* GeO6Si2 in C222, No. 21: PBEsol electron effective mass 0.54 mₑ
* Ba2ZrSnO6 in Fm-3m, -1% biaxial strain in the (001) plane: rigid-ion Morse (force field) mean atomic volume 14 Å3/atom
* GaIn2N8Sc5 in Cm, No. 8, uniaxially strained by +0.75% along [100]: LAK calculated band gap 1.7 eV
* AlF4K in I-4m2, No. 119, using the KGaF4 cell parameters: r2SCAN electron effective mass 0.58 mₑ
* CdSe2Zn in I-42d, No. 122: LDA mean atomic volume 24 Å3/atom
* Nb3S8Ta in P2/m, No. 10: SevenNet-l3i5 (machine-learned potential) mean atomic volume 20 Å3/atom
* RuRh in C2/m: PBE cell length a 8.956 Å, b-axis lattice constant 2.692 Å, lattice parameter c 4.683 Å, calculated density 12.18 g/cc, average nearest-neighbour interatomic distance 2.675 Å, angle β between the conventional lattice vectors a and c 99.84 °
* Ag3Sb in Pmm2, No. 25: LDA density of states within about 0.2 eV of the Fermi energy 0.302 states/eV per atom, mean magnitude of the group velocity on the Fermi surface 9.227 10⁵ m/s
* Mn2SeTe in P2/m, No. 10: r2SCAN ΔHf -0.7 eV atom⁻¹
* CaO2Zn in R-3m, No. 166, R-3m chemical order, 25% hetero-pairs: SevenNet-0 (machine-learned potential) mean atomic volume 12 Å3/atom
* Hg8STe7 in Pmmm: PBEsol ΔHf -0.1 eV atom⁻¹
* In6SSe4Te, 2D sheet: SevenNet-0 (machine-learned potential) (remark: doubtful: it includes the strain energy of another functional's geometry) ΔHf -0.5 eV atom⁻¹
* KLaTi2O6 in P4/mmm, started as Cm: PBEsol calculated band gap 1.8 eV
* Al4AsP3 in Amm2, No. 38: PBE mean atomic volume 21 Å3/atom
* TaW2 in Fmmm, +2.4% biaxial strain in the (001) plane: PBE longest W bond length in the first coordination shell 3.293 Å, out-of-plane strain ε⊥ for the (001) orientation -2.276 %
* Ga5SbAs4 in R3m: PET-OMat-S (machine-learned potential) compression modulus 55 GPa
* Cd3Pb2S4Se in Imm2, No. 44: rev-vdW-DF2 hole effective mass mh* harmonically averaged over directions 0.873 mₑ
* Be3CdSSe3 in R3m, No. 160: PBEsol elastic-constant Debye temperature TD 351.4 K
* Ba2LaCu3O7 in Pmmm, +3% biaxial strain in the (001) plane: PET-OMAD-S (machine-learned potential) mean atomic volume 14 Å3/atom
* BC2N in P2221, No. 17, under uniaxial strain of +2% in the [001] direction, other dimensions fixed: MACE-MPA-0+D3(BJ) (machine-learned potential) E(ε) − E(0) 4.637 meV per atom, tension-positive uniaxial stress 12.44 GPa
* CsInMoS4 in F-43m, No. 216: vdW-DF-cx (remark: doubtful: it includes the strain energy of another functional's geometry) ΔHf -0.5 eV atom⁻¹
* rock-salt LaP, -1.5% (001) biaxial strain: PBEsol lowest optical phonon frequency at Γ (imaginary shown as negative) 146.6 cm-1
* Fe3O4 in Fd-3m, No. 227, -0.8% (110) biaxial strain: PBEsol (remark: not the ground state) net magnetization 0.9 Bohr magnetons per atom [expt.: unstrained Fe3O4 (Fd-3m): saturation moment per atom 0.586 μB (approximate)]
* Ca2NbO6Ti in P4/mmm, No. 123: SCAN density of states within about 0.2 eV of the Fermi energy 0.192 states/eV per atom